With GFN1-xTB (tight binding), we obtain for rutile-type RuO₂ (+2.4% biaxial strain in the (001) plane) a strain-induced change in total energy of 11.50 meV atom⁻¹ and a mean in-plane stress σ_∥ (positive = tensile) of 6.147 GPa.
With rSCAN, we obtain for Ga3Al5As8 [P3m1] (+1.2% biaxial strain in the (11-20) plane) a calculated smallest direct gap of 1.248 eV.
Calculations on Mg3CdO4 [Pm-3m] (-1.5% biaxial strain in the (111) plane, other dimensions held) with DFT-PBE yield a strain-induced change in total energy of 5.853 meV atom⁻¹ and a mean in-plane stress σ_∥ (positive = tensile) of -5.640 GPa.
Calculations on CoIrGeSi [#25] with PET-OMat-S (machine-learned potential) yield a G_VRH of 73.18 GPa, a polycrystalline Young's modulus (Hill) of 193.7 GPa, a Poisson's ratio from the Hill-averaged bulk and shear moduli of 0.324, a polycrystalline P-wave velocity of 5.073 km/s, an aggregate shear-wave velocity V_S of 2.591 km/s and a Debye temperature from elastic wave velocities of 363.9 K.
With DFT (LDA), we obtain for MoSb [#187] a formation energy per atom of 0.29 eV atom⁻¹.
Calculations on Zr₂Co₂PSb [#160] with PET-OMat-S (machine-learned potential) yield an elastic stiffness constant C44 of 86.85 GPa.
With optB86b-vdW, we obtain for RuCoH₃ [#63] a magnetic moment of 0.42 Bohr magnetons per atom.
Calculations on Ta2O5 [Pmmn] (+3% biaxial strain in the (100) plane, other dimensions held) with PW91 yield a hole effective mass (harmonic mean over directions) of 2.422 m₀.